First-principles data

We ran DFT-r2SCAN on Ta2AlLi7O10 [No. 5] and found that its calculated minimum vertical gap between the valence and conduction bands is 4.23 eV. When Y3PtTeI2 [R3m] is calculated with r²SCAN+rVV10, the theoretical density is 6.47 g/cm3, the energy relative to the most stable decomposition products is 47 meV atom⁻¹, the cohesive energy per atom is 4.95 eV atom⁻¹ and the density of states at the Fermi level is 0.57 per eV per atom.